First-principles data

When tetragonal Y2Cu2In in P4/mbm, no. 127 is calculated with DFT (PBE), the mass per unit volume is 6.51 g cm⁻³, the energy above the lowest-energy combination of other phases is -35 meV atom⁻¹, the atomization energy per atom is 3.96 eV per atom and the N(EF) is 0.85 per eV per atom.

When HgC4F6 in P-1 is calculated with r2SCAN+D4, the mass per unit volume is 3.92 g cm⁻³ and the energy above the lowest-energy combination of other phases is 524 meV atom⁻¹.

We ran r2SCAN meta-GGA on Li4ZnTeO6 in C2 and found that its mass per unit volume is 4.72 g cm⁻³, its energy above the lowest-energy combination of other phases is -9 meV atom⁻¹ and its atomization energy per atom is 4.13 eV per atom.

We ran r2SCAN+rVV10 on orthorhombic TlSrPS4 in Pnma, no. 62 and found that its mass per unit volume is 4.22 g cm⁻³, its energy above the lowest-energy combination of other phases is 10 meV atom⁻¹ and its atomization energy per atom is 3.97 eV per atom.

We ran r2SCAN meta-GGA on tetragonal Ba2HfNbN4 in P4mm, no. 99 and found that its mass per unit volume is 7.15 g cm⁻³, its energy above the lowest-energy combination of other phases is 72 meV atom⁻¹, its atomization energy per atom is 5.86 eV per atom and its N(EF) is 0.49 per eV per atom.

We ran r2SCAN meta-GGA on hexagonal Ac3IrPt2Sn3 in P-62m, no. 189 and found that its mass per unit volume is 11.76 g cm⁻³, its atomization energy per atom is 5.34 eV per atom and its N(EF) is 0.321 per eV per atom.

When monoclinic Na3LuF6 in Pc, no. 7 is calculated with r2SCAN meta-GGA, the mass per unit volume is 4.36 g cm⁻³ and the atomization energy per atom is 4.80 eV per atom.

When monoclinic TaO2(OCN) in P21, no. 4 is calculated with r2SCAN meta-GGA, the mass per unit volume is 4.70 g cm⁻³, the energy above the lowest-energy combination of other phases is 150 meV atom⁻¹ and the atomization energy per atom is 6.61 eV per atom.

We ran r2SCAN+rVV10 on tetragonal ReAlSi in I4mm, no. 107 and found that its mass per unit volume is 9.97 g cm⁻³ and its atomization energy per atom is 6.03 eV per atom.

When orthorhombic lead chlorobromide in Pmn21, no. 31 is calculated with r2SCAN meta-GGA, the mass per unit volume is 5.12 g cm⁻³ and the energy above the lowest-energy combination of other phases is 40 meV atom⁻¹.

We ran r2SCAN meta-GGA on BaGaH5 in P21212 and found that its mass per unit volume is 3.96 g cm⁻³, its energy above the lowest-energy combination of other phases is 32 meV atom⁻¹ and its atomization energy per atom is 2.67 eV per atom.

We ran r2SCAN meta-GGA on monoclinic Th2SeS2 in C2/m, no. 12 and found that its mass per unit volume is 7.03 g cm⁻³, its energy above the lowest-energy combination of other phases is 142 meV atom⁻¹, its atomization energy per atom is 6.07 eV per atom and its N(EF) is 0.68 per eV per atom.